## Hf2NiPt in #38
r2SCAN results
remark: metallic, and in good metals electrons carry most of the heat
mean sound velocity (Debye average): 2.11 km/s
maximum speed of sound in any direction: 4.52 km/s
slowest speed of sound in any crystal direction: 1.12 km/s
polycrystalline acoustic impedance: 60.0 MRayl
Cahill–Watson–Pohl κL,min at T = 300 K: 0.62 W/(m·K)

## K2NaCrF6 in #225
PBE results
crystal density: 2.99 g/cm3
formation energy with respect to competing phases: -26 meV per atom
cohesive energy: 4.23 eV atom⁻¹

## YCoRu3B4 in #11
r2SCAN results
G-modulus: 126 GPa
modulus of elasticity in tension: 324 GPa

## NaClF2 in #152
Slack's formula on r²SCAN's elastic constants results
lattice thermal conductivity at 300 K from the Slack model: 0.1 W/(m·K)